First-principles data

When YNbGe (P4/nmm) is calculated with DFT-HSE06, the formation energy from the elements is -0.8 eV per atom.
We ran LAK on KLiS (P4/nmm) and found that its formation energy from the elements is -1.5 eV per atom.
When ReFeB<sub>2</sub> (Amm2) is calculated with optB88-vdW (remark: doubtful: it includes the strain energy of another functional's geometry), the formation energy from the elements is -0.2 eV per atom.
When Cs<sub>4</sub>Sn<sub>4</sub>Br<sub>5</sub>Cl<sub>7</sub> (Pm) is calculated with r²SCAN+D3(BJ) (remark: doubtful: it includes the strain energy of another functional's geometry), the formation energy from the elements is -1.6 eV per atom.
When SrCa<sub>2</sub>Se<sub>3</sub> (P-3m1) is calculated with GAM, the formation energy from the elements is -1.6 eV per atom.
When ZrHfCN (I-4m2) is calculated with mBEEF, the formation energy from the elements is -1.5 eV per atom.
When ZrNbAs (P4/nmm) is calculated with DFT-PBEsol, the formation energy from the elements is -0.9 eV per atom.
When BaPO<sub>3</sub> (R3m) is calculated with DFT (LDA) (remark: doubtful: it includes the strain energy of another functional's geometry), the formation energy from the elements is -2.5 eV per atom.
When AgZnAlS<sub>3</sub> (Cm) is calculated with DFT-PBEsol, the formation energy from the elements is -0.8 eV per atom.
When SrAg<sub>2</sub>SeTe (P3m1) is calculated with DFT-PBEsol, the formation energy from the elements is -0.8 eV per atom.
As measured, Al4La (β') has a formation enthalpy of -176 kJ/mol, or -0.365 eV/atom. We ran DFT-r2SCAN on Al4La (I4/mmm) and found that its formation energy from the elements is -0.2 eV per atom.
We ran DFT-PBEsol on WVGe<sub>2</sub>Si<sub>2</sub> (Cm) and found that its formation energy from the elements is -0.3 eV per atom.
We ran PET-OMat-S+D3(BJ) (machine-learned potential) on Al<sub>2</sub>PbBr<sub>6</sub> (R3) and found that its formation energy from the elements is -1.2 eV per atom.
We ran DFT (LDA) on Mo<sub>2</sub>Ru (I4/mmm) and found that its formation energy from the elements is 0.2 eV per atom.
We ran r²SCAN-L on Ga<sub>2</sub>C (P-3m1) and found that its formation energy from the elements is 0.5 eV per atom.
When Sr<sub>2</sub>PBr (I4<sub>1</sub>/amd) is calculated with PET-OMAD-S (machine-learned potential), the formation energy from the elements is -1.6 eV per atom.
When AlRhF6 (R-3) is calculated with N12 (remark: doubtful: it includes the strain energy of another functional's geometry), the formation energy from the elements is -2.6 eV per atom.
When Pb5SeTe4 (C2/m) is calculated with DFT-r2SCAN, the formation energy from the elements is -0.5 eV per atom.
We ran DFT (LDA) on InAl<sub>4</sub>Sb<sub>3</sub>As<sub>2</sub> (I-4m2) and found that its formation energy from the elements is -0.2 eV per atom.
When Cd<sub>4</sub>MgTe<sub>5</sub> (R3m) is calculated with PET-MAD-S 1.6+D3(BJ) (machine-learned potential), the formation energy from the elements is -0.7 eV per atom.
When Zr<sub>6</sub>ScGa<sub>2</sub>P<sub>3</sub> (C2/m) is calculated with DFT (LDA) (remark: doubtful: it includes the strain energy of another functional's geometry), the formation energy from the elements is -0.8 eV per atom.
When PtInSi (F-43m) is calculated with DFT-PBEsol, the formation energy from the elements is -0.4 eV per atom.
We ran r²SCAN+SOC on K<sub>3</sub>NaN<sub>4</sub>I<sub>2</sub> (Cm) (remark: doubtful: it includes the strain energy of another functional's geometry) and found that its formation energy from the elements is -0.7 eV per atom.
When AlGa<sub>2</sub>Ge (P4/mmm) is calculated with OFR2, the formation energy from the elements is 0.2 eV per atom.
We ran r²SCAN+SOC on La<sub>2</sub>PdIrAl<sub>4</sub> (Amm2) (remark: doubtful: it includes the strain energy of another functional's geometry) and found that its formation energy from the elements is -0.8 eV per atom.
We ran rVV10 on CsZnSb (P63/mmc) (remark: doubtful: it includes the strain energy of another functional's geometry) and found that its formation energy from the elements is -0.4 eV per atom.
When ScB2 (P6/mmm) is measured, the formation enthalpy is -307 kJ/mol, or -1.061 eV/atom (AlB2 type, solution calorimetry). When AlB2-type scandium diboride is calculated with DFT-r2SCAN, the formation energy from the elements is -0.9 eV per atom.
We ran r²SCAN+D3(BJ) on AlLuO3 (P-6m2) and found that its formation energy from the elements is -3.2 eV per atom.
We ran MS-B86bl on SnMo<sub>2</sub>CGe<sub>2</sub> (I-4m2) and found that its formation energy from the elements is 0.5 eV per atom.
We ran r²SCAN+SOC on Mg<sub>6</sub>Tl<sub>2</sub>N (Fm-3m) and found that its formation energy from the elements is -0.3 eV per atom.
When KLiTlSb (R3m) is calculated with DFT-r2SCAN, the formation energy from the elements is -0.5 eV per atom.
When Ti<sub>5</sub>Nb (P6/mmm) is calculated with DFT (LDA), the formation energy from the elements is 0.0 eV per atom.